{"compound": "disilicon dinitride oxide", "space_group": "Cmc2_1", "system": "substitutional Ni on the Si site, charge +1, spin 5/2, about C1 symmetry, nucleus: N with 2 Si at 1.75 Å and 1 Ni at 1.89 Å, 1.89 Å from the atom with the most spin, mean of 2 alike", "method": "r2SCAN on HSE06 geometries", "¹⁴N NQCC [MHz]": 2.46, "local spin population from Voronoi analysis [electrons]": 0.736}
{"compound": "β-silicon nitride", "system": "substitutional Rh on the Si site, charge -2, spin 3/2, about Cs symmetry, nucleus: N with 2 Si at 1.64 Å and 1 Rh at 2.04 Å, 2.04 Å from the atom with the most spin, mean of 2 alike", "method": "r2SCAN on HSE06 geometries", "¹⁴N NQCC [MHz]": -1.40, "local spin population from Voronoi analysis [electrons]": 0.146}
{"compound": "wurtzite aluminum nitride", "space_group": "P6_3mc", "system": "pair made of substitutional Ge on the Al site and substitutional Ge on the Al site, charge +1, spin 1/2, about Cs symmetry, nucleus: N with 2 Ge at 1.82 to 2.20 Å and 2 Al at 1.87 Å, 2.2 Å from the atom with the most spin", "method": "r2SCAN on HSE06 geometries", "remark": "this charge is never the stable one", "¹⁴N NQCC [MHz]": 1.56, "local spin population from Voronoi analysis [electrons]": 0.224}
{"compound": "cubic indium(III) oxide", "system": "pair made of substitutional N on the O site and substitutional Ti on the In site, charge +3, spin 1/2, on the In site with 6 O at a mean 2.19 Å, about C1 symmetry, nucleus: N with 1 O at 1.34 Å, 1 Ti at 1.97 Å and 1 In at 2.52 Å, part of the defect and with the most spin", "method": "r2SCAN on HSE06 geometries", "¹⁴N NQCC [MHz]": -5.51, "local spin population from Voronoi analysis [electrons]": 0.632}
{"compound": "BN", "space_group": "F-43m", "system": "Cr on B's site, charge -2, spin 5/2, about Td symmetry, nucleus: N with 3 B at 1.48 Å and 1 Cr at 1.88 Å, 1.88 Å from the atom with the most spin, mean of 4 alike", "method": "r2SCAN on HSE06 geometries", "¹⁴N NQCC [MHz]": -2.90, "local spin population from Voronoi analysis [electrons]": 0.080}
{"compound": "wurtzite GaN", "space_group": "P63mc", "system": "Ca on Ga's site next to Si on Ga's site, charge +1, spin 1/2, about C1 symmetry, nucleus: N with 4 Ga at 1.93 to 1.96 Å, 2.89 Å from the atom with the most spin", "method": "r2SCAN on HSE06 geometries", "¹⁴N NQCC [MHz]": 0.32, "local spin population from Voronoi analysis [electrons]": 0.070}
{"compound": "rutile GeO2", "space_group": "P42/mnm", "system": "N on O's site next to N on O's site, charge -1, spin 1/2, about C1 symmetry, nucleus: N with 3 Ge at 1.82 to 1.83 Å, part of the defect, 2.7 Å from the atom with the most spin", "method": "r2SCAN on HSE06 geometries", "¹⁴N NQCC [MHz]": -3.46, "local spin population from Voronoi analysis [electrons]": 0.123}
{"compound": "ZB gallium(III) arsenide", "system": "pair made of substitutional N on the As site and substitutional O on the As site, charge 0, spin 1/2, about Cs symmetry, nucleus: N with 4 Ga at 2.03 to 2.07 Å, part of the defect, 2.07 Å from the atom with the most spin", "method": "r2SCAN on HSE06 geometries", "remark": "this charge is never the stable one", "¹⁴N NQCC [MHz]": -0.35, "local spin population from Voronoi analysis [electrons]": 0.087}
{"compound": "A-lanthana", "system": "pair made of substitutional N on the O site and substitutional Zr on the La site, charge +1, spin 1/2, on the O site with 6 La at a mean 2.73 Å, about C1 symmetry, nucleus: N with 1 Zr at 2.34 Å, 5 La at 2.64 to 3.26 Å and 1 O at 2.65 Å, part of the defect and with the most spin", "method": "r2SCAN on HSE06 geometries", "remark": "this charge is never the stable one", "¹⁴N NQCC [MHz]": 5.53, "local spin population from Voronoi analysis [electrons]": 0.838}